DFT results

## monoclinic HfO2 in P21/c, Nb on Hf's site next to Si on Hf's site, net spin 1 μB at charge -2 and 2 μB at charge -3
r²SCAN results
remark: may be a broken-symmetry spin state; the pair isn't bound at some charges; such energies were too low in their lab check
vertical photoionization energy (electron release from charge -3): 1.00 eV

## beta-Ga2O3 in C2/m, Fe on Ga's site next to interstitial H, on the Ga site with 6 O neighbours at a mean 2.00 Å, net spin 5 μB at charge +1 and 4 μB at charge 0, in a metastable form at charge +1
r²SCAN results
remark: such energies were too low in their lab check
vertical photoionization energy (electron release from charge 0): 1.40 eV

## ordered Hf₀.₅Zr₀.₅O₂ in Pc, Rh dopant on a Hf site, total magnetic moment 1 μB for q = -4 and 0 μB for q = -5, metastable configuration at q = -4
DD-r2SCAN results
remark: it has rearranged away from the named sites; one charge is never the lowest (negative U); such values missed their lab check
vertical photoionization energy (electron release from charge -5): 2.47 eV

## rutile (TiO₂), Cu dopant on a Ti site, total spin moment of 1 μB in the -2 charge state and 0 μB in the -3 charge state
HISS results
remark: depends on the cell's size; such values missed their lab check
vertical photoionization energy (electron release from charge -3): 1.42 eV

## monoclinic ZrO₂, Ni dopant on a Zr site, total spin moment of 1 μB in the +1 charge state and 2 μB in the 0 charge state
r²SCAN results
remark: the same atoms are lower as another defect; the spin is unsure; a lower electronic state was found; the host also self-traps holes; such energies were too low in their lab check
vertical photoionization energy (hole release from charge +1): 1.56 eV

## GaAs, C dopant on an As site next to an As vacancy, total magnetic moment 0 μB for q = 0 and 1 μB for q = -1, metastable configuration at q = 0
r²SCAN results
remark: one charge is never the lowest (negative U); such energies were too low in their lab check
vertical photoionization energy (electron release from charge -1): 0.46 eV
vertical emission energy if radiative (hole capture at charge -1): 0.50 eV